DFT results

With PBEsol ΔSCF on r2SCAN+rVV10 geometries, we obtain for a surface W atom (bonded to O and 10 W, and to O of the adsorbate; 1.1 Å below the adsorbate-free surface's top heavy atom; one of 4 alike) beside reacted RuO4 (split into O2Ru (on W) and 2 × O (on W)) on W(110), with half a layer of O in threefold hollows (2×1) (coverage 0.88 per nm²) (remark: its lab check passed, but had no case like this; other products may be lower) a W 4f7/2 binding energy (referenced to the Fermi level, calibrated to one measured line) of 31.73 eV and a W 4f7/2 BE shift from the substrate signal of 0.34 eV.

With r2SCAN ΔSCF, we obtain for a W atom (bonded to 2 O at 2.02 to 2.10 Å and 7 W at 2.67 to 3.20 Å; bonded to the added O; in the electrode's outer plane) at interstitial O (1.3 Å outside the electrode's outer plane) in a stack of W(110)/a-Al2O3/W(110) (+6.2 O/nm²) (remark: atoms' shifts narrowly missed their lab check; one small model of the interface; the stack has a lower, rebuilt form) a W 4f7/2 BE (vs. EF, calibrated to one measured line) of 31.49 eV and a ΔBE of W 4f (reference: mean line inside the electrode, defect absent) of 0.38 eV.

With LAK ΔSCF on r2SCAN geometries, we obtain for a W atom (bonded to 2 O at 2.08 to 2.11 Å and 8 W at 2.74 to 3.40 Å; 2.4 Å from the defect's centre; in the electrode's outer plane that the polarization points towards) at an O vacancy (2.1 Å into the orthorhombic Hf0.5Zr0.5O2 from the electrode's outer plane that the polarization points towards) in a stack of W(001)/orthorhombic Hf0.5Zr0.5O2/W(001) stack with 6.0 extra O atoms per nm² (remark: atoms' shifts narrowly missed their lab check; one small model of the interface; the stack has a lower, rebuilt form) a W 4f7/2 BE (vs. EF, calibrated to one measured line) of 31.44 eV and a ΔBE of W 4f (reference: mean line inside the electrode, defect absent) of 0.40 eV.

With r2SCAN ΔSCF, we obtain for a W atom (bonded to 2 O at 2.20 to 2.35 Å, 9 W at 2.66 to 3.27 Å and 1 Al at 2.70 Å; bonded to the added Al; in the electrode's outer plane) at Al on W's site (in the electrode's outer plane) in a stack of W(110)/a-HfO2/W(110) (+6.2 O/nm²) (remark: atoms' shifts narrowly missed their lab check; one small model of the interface; the stack has a lower, rebuilt form) a W 4f7/2 BE (vs. EF, calibrated to one measured line) of 30.99 eV and a ΔBE of W 4f (reference: mean line inside the electrode, defect absent) of -0.08 eV.